DFT results

Sc$_6$P$_3$Sb$_2$Bi (C2/m) by r²SCAN -> mean P–neighbor distance (6 nearest neighbors) 2.690 Å
Y$_4$Hf$_2$AsP$_5$ (C2/m) by r²SCAN -> mean P–neighbor distance (6 nearest neighbors) 2.754 Å, mean As–neighbor distance (6 nearest neighbors) 2.834 Å